Simulation summary

surface-hydroxylated m-HfO2(-111) (2.3 OH_t and 2.3 OH_br per nm²), C atom (in C4H12HfN2; bonded to 3 H and N; one of 4 alike) of the adsorbed product of the step O-H* + O-Hf(NMe2)3* → (O)2Hf(NMe2)2* + HNMe2 (earlier: Hf(NMe2)4 binds at O-H and loses NMe2 as HNMe2), coverage 0.76 × 10¹⁴ cm⁻² by PBEsol ΔSCF on r2SCAN+rVV10 geometries (remark: not checked against measurements; the product may have lower forms) => core-level shift of C 1s, referenced to C bonded to 3 H and N in isolated Hf(NMe2)4, mean of 8 such atoms -0.47 eV